| Crystal | Symmetry | Case | Theory | Theoretical band-gap energy [eV] | measured |
|---|---|---|---|---|---|
| β-germanium(IV) nitride | - | +0.75% biaxial strain in the (0001) plane | PBEsol | 1.9 | - |
| chalcopyrite cadmium silicon arsenide | I-42d | - | r2SCAN | 1.1 | band gap = 1.6 eV (chalcopyrite, 298 K) |
| ScAlN2 | P4/mmm | - | PBEsol | 0.6 | - |
| ThCN | C2/m | -2% biaxial strain in the (100) plane | r2SCAN+SOC | 1.2 | - |